DFT results

HfCd2GeO6 in R3 by DFT-PBEsol -> ρ_calc 8.293 g/cc, mean nearest-neighbour (NN) spacing 1.983 Å, lattice parameter along the a axis 5.395 Å
TaIr3O8 in Cmmm, -2.25% uniaxial strain along [001] by DFT-PBE (remark: doubtful: the average over energy may be far from the value at the Fermi level itself, and can even change the other way) -> density of states within about 0.4 eV of the Fermi energy 0.350 states/eV per atom